Task: estimate the DFT-r2SCAN result for BaRe2O8 (R-3).
Answer: static dielectric constant κ 4.4